* As3La6PS2 (C2/m, #12), (0 0 1)-oriented surface, terminated by As over La and S and, on the other side, terminated by La over S: r²SCAN+rVV10 mean specific surface energy 1.50 J/m², mean tensile surface stress τ (in-plane average) 0.0 N/m
* ordered W0.875Mo0.125 (Im-3m, #229), neutral W vacancy, Wyckoff position 8c at (0.25, 0.25, 0.25), W-rich limit: r2SCAN meta-GGA formation energy before relaxation 3.60 eV, change in net magnetisation 0.0 μB
* S4SnTe (P2/m, #10): r²SCAN+rVV10 energy per unit area required to peel a layer from the bulk 16.6 meV/Å², energy cost per atom of exfoliating a layer 67 meV/atom, exfoliation energy E_exf referenced to a more stable stacking sequence 16.9 meV/Å²
* AgAlCd2Te4 (I-42m, #121), (0 0 1)-oriented surface, terminated by a half layer of Cd over 2 Te: r²SCAN+rVV10 Cd surface-atom displacement along the outward normal, referenced to the slab center -1.59 Å
* Al3C5Hf3 (P6_3/mmc, #194), Rh at infinite dilution: r2SCAN meta-GGA (remark: it replaces Al; with a chemical potential of -0.42 eV for the replaced atom) dissolution energy from the elemental solute 2.08 eV
* tetragonal Ba2O6TaY, H interstitial defect: r²SCAN with HSE06 band edges (+/-) level relative to the valence band maximum 4.01 eV, (+/-) level's depth below the conduction band minimum 1.06 eV
* AsGa, Ta-on-Ga substitution: r²SCAN with HSE06 band edges (2+/+) level relative to the valence band maximum 0.17 eV, (2+/+) level's depth below the conduction band minimum 1.18 eV, (+/0) level relative to the valence band maximum 0.53 eV, (+/0) level's depth below the conduction band minimum 0.83 eV
* O9YZr4 (P1, #1), (0 0 1)-oriented surface, terminated by YO over O, Zr and 2 O, from the bulk band edges: HSE06 hybrid DFT electron affinity (EA) 2.7 eV
* AuCuF4 (P-1, #2), (0 1 1)-oriented surface, terminated by a half layer of Cu over F: r2SCAN meta-GGA magnetic moment within the atomic spheres of the uppermost Cu atoms 0.73 μB, magnetic moment within the atomic spheres of the uppermost Au atoms 0.01 μB
* rhombohedral FLaO (R-3m, #166), vanadium-on-La substitution: HSE06 hybrid DFT (2+/+) level relative to the valence band maximum 2.39 eV, (2+/+) level's depth below the conduction band minimum 3.46 eV, (+/0) level relative to the valence band maximum 3.06 eV, (+/0) level's depth below the conduction band minimum 2.79 eV, (0/-) level relative to the valence band maximum 4.22 eV, (0/-) level's depth below the conduction band minimum 1.63 eV
* C11H16Cl3N5Pd (P-1), C vacancy: HSE06 hybrid DFT (0/-) level relative to the valence band maximum 1.45 eV, (0/-) level's depth below the conduction band minimum 2.41 eV, (-/2-) level relative to the valence band maximum 3.61 eV, (-/2-) level's depth below the conduction band minimum 0.26 eV
* BaLa2O4 (Fd-3m, #227), Ba vacancy: r²SCAN with HSE06 band edges (2+/+) level relative to the valence band maximum 0.56 eV, (2+/+) level's depth below the conduction band minimum 4.28 eV, (+/0) level relative to the valence band maximum 1.11 eV, (+/0) level's depth below the conduction band minimum 3.73 eV, (-/2-) level relative to the valence band maximum 1.36 eV, (-/2-) level's depth below the conduction band minimum 3.47 eV